crystal & case & method & Ga-N bond distance (bond to the leaving group) [Å] & magnitude of the unstable-mode frequency [cm⁻¹] \\
\hline
transition state for acid hydrolysis of the Ga-N bond of GaF2(H2O)-NHGa(OH)2(H2O) (a GaN cluster model) by H3O⁺ in water & 3 further explicit waters, etchant at 1 mol/L, hydrolysis; at this point: Ga-N breaks and H transfer & B3LYP-D4/C-PCM & 2.924 & 171 \\